AcMo6S8 in R-3, No. 148 was studied in DFT-r2SCAN, where its volume equals 19.3 Å³ per atom.

Mg3Al14O24 in Cm was studied in GW (G0W0@r²SCAN), where its calculated band gap equals 8.00 eV.

RePt in P-3m1, No. 164 was studied in DFT-r2SCAN, where its net magnetic moment equals 0.00 μB per atom.

Within r²SCAN+D4, LiH2AsO4 in C2/m, No. 12 is found to have a bulk modulus of 76 GPa.

Fe2PtB2 in Cmmm, No. 65 was studied in DFT-r2SCAN, where its largest atomic moment equals 2.56 μB, its magnetisation equals 0.00 T, its size of the spin polarisation at Fermi level equals 0.00 % and its lead of parallel spins over the best other order equals -59 meV per magnetic atom.

BiCu16Ga8Al7Te32 (201) in P-4, No. 81 was studied in DFT-r2SCAN, where its surface energy equals 0.40 J/m².

Within r²SCAN+rVV10, Sr7Pt4Ag2Sb6Cl2 in R-3m is found to have a bulk modulus of 57 GPa.

Within DFT-r2SCAN, WC-type TaC in P-6m2 is found to have a formation energy of -0.25 eV per atom. Experiment gives TaC (Fm-3m) a formation enthalpy of -35 kcal/mol (298 K).